Formula; Space group; System; Functional; Density of states within about 0.2 eV of the Fermi level [states/eV per atom]
hexagonal HfN; P6₃/mmc, hexagonal; pressure: 15 GPa; LDA; 0.241
WMo2; P-3m1; -; r²SCAN; 0.501